Crystal  Symmetry  Case  Theory  Remark  Highest optical phonon frequency at Γ [1/cm]
BeHgS2  #8  (001) biaxial strain, ε∥ = +1.5%, ε⊥ = 0  r2SCAN  without LO-TO splitting  529